Computed values

* Li₂PdCu (Fm3̄m, no. 225), face: (1 0 0): a learned potential, on slabs that it relaxed and DFT didn't mean surface energy γ of the equilibrium morphology (slabs relaxed by ML force field, not by DFT) 1.02 J/m^2, fractional contribution of the dominant facet family to the Wulff surface area, using MLFF-relaxed rather than DFT-relaxed slabs 70 %, Wulff shape flatness (MLIP-relaxed slabs, no DFT relaxation) 1, elongation of the Wulff construction from slabs optimized with a machine learning interatomic potential but not with DFT 1, equilibrium morphology sphericity (slabs optimised by ML potential, not by DFT) 0.95, {100} contribution to the surface area of the equilibrium crystal shape (ECS), from slabs optimized with an ML potential rather than DFT 1 %
* NaBaZrSbO6 (P42/mmc): r2SCAN V/N 14 Å3/atom
* FeCo₂Ge₄ (C2/m, no. 12): HSE06 calculated smallest direct gap 1.06 eV
* MgAl₂SnN₄ (Pmn2₁, no. 31): r2SCAN bulk modulus K 169 GPa
* Sc₂Mg₂Zr₄Nb₂Al₉ (R3̄m, no. 166): r2SCAN modulus of elasticity in shear 83 GPa, Young's modulus 198 GPa
* PdSn (Pnma, no. 62), (210)-oriented surface: r2SCAN surface energy per unit area 1.1 J/m^2
* CaNi₃₅Zn₂₂Ge₆ (Cmmm, no. 65): r2SCAN (remark: the magnetic order is undecided) magnetic moment per atom 0.0 μB per atom
* CsY3Ga2Te4 (P2/m), (001) surface: r2SCAN+rVV10 surface energy per unit area 0.2 J/m^2